Computed values

- 4H-SiC (P63mc), Pt on C's site, 4H polytype, quasi-cubic (k) C site, neutral: HSE06 (partly with r2SCAN force constants) + T-matrix (remark: not checked against measurements; from a small supercell, whose images affect the defect strongly) first (lowest) phonon-scattering resonance frequency, from phase shifts, whether sharp or broad 3.2 THz